Calculated properties

HSE06 ΔSCF on r²SCAN+rVV10 geometries gives an F atom (in F6Mo; bonded to Mo; one of 3 alike) of reacted MoF6 (turned into F6MoO (with O from the slab, on In and Zn)) on a-InGaZnO₄ with OH coverage of 6.9 nm⁻² (at a coverage of 0.86/nm²) (remark: its lab check passed, but had no case like this; one small patch, and a learned potential made the glass; the surface is metastable, as it has a lower form; other products may be lower; less sure, as electrons probably drifted into a level that the hole pulls down) a F 1s core-level binding energy (CLBE, from the surface's pre-adsorption vacuum level, aligned to one measured peak) of 689.99 eV.
PBEsol + transition-state theory with r²SCAN vibrations predicts that RhAl (Pm-3m) (0.2 at.% excess Al) (remark: the same calculation in r2SCAN missed its lab check on diffusion in compounds; a lower path may exist) has a diffusion activation energy Q at 300 °C for net transport of entire formula units (not tracer diffusion) of 4.00 eV, a lg(D/(cm²/s)) for net, non-tracer transport of entire formula units, T = 100 °C of -55.1, a lg(D/(cm²/s)) for net, non-tracer transport of entire formula units, T = 300 °C of -36.2 and a lg(D/(cm²/s)) for net, non-tracer transport of entire formula units, T = 400 °C of -31.0.
LAK ΔSCF on r²SCAN geometries predicts that an N atom (bonded to 5 Ti at 2.06 to 2.15 Å; 2.4 Å from the defect's centre; in the electrode's outer plane against the amorphous HfO2) at Al on Hf's site (2.4 Å into the amorphous HfO2 from the electrode's outer plane) in a stack of amorphous HfO2 and amorphous SiO2 between TiN(001) electrodes with 1.7 more O per nm² (remark: atoms' shifts narrowly missed their lab check; one small model of the interface; includes a wider rearrangement of the stack) has a change in the same atom's N 1s binding energy on introducing the defect of -0.13 eV.
rev-vdW-DF2 gives the reaction RuCp2(g) + chd(g) → Ru(s) + C6H6(g) + 2 CpH(g) (chd: 1,3-cyclohexadiene) (remark: this method missed its lab check, putting depositions too far uphill) a reaction energy without zero-point or thermal corrections of -0.16 eV, a reaction free energy at 200 °C with each gas at 1 bar of -1.07 eV, a reaction free energy at 300 °C with each gas at 1 bar of -1.25 eV and a reaction free energy at 400 °C with each gas at 1 bar of -1.42 eV.
transition-state theory with Eckart tunneling on ωB97M-V//ωB97X-D3(BJ) predicts that the gas-phase formation of Zr(NH₂NH)F₃ and HF from ZrF₄ and N₂H₄ by protonolysis (remark: this method missed its lab check on rates) has a log10 k at 100 °C (high-pressure limit, k in cm³ molecule⁻¹ s⁻¹) of -18.9, a log10 k at 200 °C (high-pressure limit, k in cm³ molecule⁻¹ s⁻¹) of -17.8, a log10 k at 300 °C (high-pressure limit, k in cm³ molecule⁻¹ s⁻¹) of -17.0 and a log10 k at 400 °C (high-pressure limit, k in cm³ molecule⁻¹ s⁻¹) of -16.4.
harmonic transition-state theory on optB88-vdW//rev-vdW-DF2 predicts that RuCl₄* + Al* → RuCl₃* + AlCl* on Al-terminated RuAl(100) (remark: the same calculation in rev-vdW-DF2 missed its lab check on barriers; a bond is so stretched that an adsorbate may be little more than its pieces; the saddle is only one stage's, and another may be higher; DFT didn't follow the whole path) has a log10 of the reverse rate constant in s⁻¹ at 300 °C, per site at unit coverages of 6.4.
rev-vdW-DF2 gives an extra Ga atom at an interstitial site inside free-standing monolayer GaS (remark: the same atoms are lower as another defect; such values missed their lab check) a (1+/0) CTL above the VBM of 1.28 eV, a (1+/0) CTL below the CBM of 1.15 eV, a charge-state transition energy E(+1/0) on the absolute vacuum scale of -5.17 eV, a (0/1−) CTL above the VBM of 1.77 eV, a (0/1−) CTL below the CBM of 0.66 eV and a charge-state transition energy E(0/-1) on the absolute vacuum scale of -4.67 eV.
B2GP-PLYP-D3(BJ)//ωB97X-D3(BJ) predicts that the gas-phase ion-pair formation e⁻ + MoO2Cl(NEtMe) → MoO2(NEtMe)⁺ + Cl⁻ + e⁻ (remark: not checked against measurements) has a thermochemical onset at 0 K of 8.58 eV.
RPBE-D3//r²SCAN+rVV10 predicts that acetone adsorbed on hydroxylated anatase TiO2(001), with 4.7 terminal OH per nm² (molecular adsorbate, areal density 0.78 nm⁻²) (remark: not checked against measurements; the real surface's reconstruction is left out; at best metastable, as a reacted form is lower in r2SCAN+rVV10) has an adsorbate binding energy Eb (more negative = stronger binding) of -0.68 eV.
rev-vdW-DF2 on r²SCAN+rVV10 geometries predicts that one CO2 molecule in Si₄₀O₄₀N₁₈C₁₀H₁₄ model of amorphous SiOCN with 11 at.% hydrogen (at the bottleneck of one cell, ring of 10 Si, 3 C and 7 O atoms, centered 1.48 Å from the nearest atom of the unperturbed glass, shortest contact O–H 2.06 Å) (remark: not checked against measurements; the glass is a bond-switching model; for the intact gas, which may also react with the glass) has an ETS − E_gas for permeation (TS: highest point of the easiest path through the glass, gas: free-gas reference state) of 0.76 eV and a diffusion activation energy ED (maximum along the most favourable pathway through the glass, measured from the most stable site) of 1.26 eV.
scalar-relativistic MP2 gives the isolated neutral Al–Sn diatomic system (ΔE = E_pair − ΣE_atom, lowest electronic state identified) (remark: not checked against measurements) an E_int at R = 1.2 Å of 46.02 eV, an E_int at R = 1.3 Å of 31.02 eV, an E_int at R = 1.4 Å of 21.07 eV, an E_int at R = 1.5 Å of 14.28 eV, an E_int at R = 1.6 Å of 9.541 eV and an E_int at R = 1.8 Å of 3.301 eV.
B2GP-PLYP-D3(BJ)//ωB97X-D3(BJ) gives the gas-phase atomization of CdI to Cd + I (remark: not checked against measurements) a bond cleavage energy at 0 K of 0.98 eV.
optB86b-vdW gives a bilayer of α-In2Se3 (fourfold side down) on α-In2Se3 (fourfold side up) in AcBbA AbBcA stacking (P⊥ = 4 GPa, sites bottom → top, anions uppercase) (remark: not checked against measurements; a layer's own planes slip at some shifts, so it may keep its form only by symmetry; sensitive to the choice of valence shells) an energy (enthalpy) relative to AcBbA BcCaB stacking of 368.28 meV per unit cell and a perpendicular distance between facing atomic planes of neighbouring layers of 3.334 Å.
PBEsol on HSE06 geometries predicts that C on O's site next to F on O's site in β-Ga2O3 (C2/m) (charge 0, spin 1/2, on the O site with 3 Ga at a mean 1.91 Å and the O site with 3 Ga at a mean 1.87 Å, about C1 symmetry, nucleus: O with 3 Ga at 1.84 to 1.95 Å, 2.81 Å from the atom with the most spin) (remark: this charge is never the stable one) has an isotropic ¹⁷O hyperfine constant A_iso of -27.1 MHz, a uniaxial hyperfine constant b of the oxygen-17 nucleus (A∥ = a + 2b) of -7.60 MHz, a CQ(¹⁷O) of 6.24 MHz and a Voronoi spin population of the atom of 0.054 electrons.
RPBE//rev-vdW-DF2 predicts that SiFCH₃ on Si-terminated h-MoSi₂(101̄1) (remark: the same calculation in rev-vdW-DF2 missed its lab check) has a formation energy ΔEf with respect to gaseous CH₄, SiH₄, HF and H₂ of -1.06 eV.
HSE06 (partly with r²SCAN force constants) + T-matrix and Boltzmann transport predicts that a substitutional Fe impurity at the C site in 3C-SiC (F4̄3m) (q = 0, Fe displaced into an interstitial–vacancy-like geometry, n_def = 1 × 10²⁰ cm⁻³) (remark: the same calculation in r2SCAN missed its lab check; may not be converged in the phonon mesh; from a small supercell, whose images affect the defect strongly) has a lattice contribution to thermal conductivity at room temperature including boundary scattering with Lb = 20 nm of 27.3 W/m-K, a lattice contribution to thermal conductivity at room temperature including boundary scattering with Lb = 100 nm of 53.5 W/m-K and a lattice contribution to thermal conductivity at room temperature including boundary scattering with Lb = 1000 nm of 82.2 W/m-K.
r²SCAN predicts that the Σ39 (111) twist grain boundary in fcc Ir (remark: this method missed its lab check) has a GB energy of 0.922 J m⁻² and an interface excess volume per area of 0.13 Å.
PBE0-D3(BJ)/SMD//B3LYP-D4 predicts that the aqueous cleavage of the Si-H bond of Si(SiH3)(NH2)(OH)-H (a cluster model of silicon with nitrogen) by HF2⁻ (1 M etchant, 3 more waters treated explicitly, associative channel, distinct from the lowest-lying path found) (remark: this method missed its lab check) has a maximum Gibbs energy rise from the reactants or any minimum to a later transition state at 25 °C of 72.5 kJ/mol.
r²SCAN on HSE06 geometries gives a Mg vacancy complexed with an O vacancy in B1 MgO (charge -1, spin 1/2, about C4v symmetry, nucleus: Mg with 5 O at 2.04 to 2.09 Å, with the most spin) a CQ(²⁵Mg) of 3.99 MHz and a Voronoi spin population of the atom of 0.175 electrons.
r²SCAN ΔSCF on r²SCAN+rVV10 geometries gives an Al atom (bonded to 3 C, and to 3 Mo of the surface) of intact adsorbed AlEt3 on pristine Mo(110) (at a coverage of 0.89/nm²) (remark: its lab check passed, but had no case like this; its calibration, in a metal, may not carry over; at best metastable, as a reacted form is lower) an Al 2p3/2 core-electron binding energy (CEBE) from EF on a scale anchored to one measured line of 71.99 eV.
HSE gives a vacancy of Si next to interstitial H in diamond cubic Si (Fd-3m) (net spin 1 μB at charge 0 and 2 μB at charge -1) (remark: the spin is unsure; the carrier changes its orbital on the way; from an extrapolated curve; such barriers missed their lab check, and real ones can be far lower) a classical electron-capture energy barrier from the crossing of the configuration-coordinate curves, initial charge 0 of 0.01 eV.
r²SCAN gives a substitutional Ni impurity at the Si site in ZrSi₂ (Cmcm) (Si site, Wyckoff 4c, nearest neighbor Si, dNN = 2.60 Å) a relaxation volume in a 216-site supercell of -3.3 Å³, a nearest defect atom–Si distance of 2.44 Å and a net atomic charge of the Ni defect atom from Bader analysis of -0.51 e.
ωB97M-V/SMD//B3LYP-D4 gives the transition state in the aqueous cleavage of the Zn-O bond of Zn(OH)(H2O)2-OIn(OH)2(H2O) (a cluster model of an oxide of In, Ga, Zn or Sn, such as IGZO or ITO) by water (3 further explicit waters, in pure water, hydrolysis; at this point: Zn-O breaks) an IAO charge on the central Zn atom of 1.55 e and an intrinsic atomic orbital (IAO) charge of the departing oxygen of -1.00 e.
r²SCAN predicts that a Si vacancy near the interface of SiO2 on 4H-SiC(11-20) (4-fold C-coordinated site in 4H-SiC, 2.2 Å away from interface 2) (remark: one site in one model; one charge is only metastable; the defect moves or rebonds away from this site; includes a wider rearrangement of the stack; the same calculation in HSE06 missed its lab check) has a (-1/-2) charge transition level above the VBM of 4H-SiC of 2.83 eV.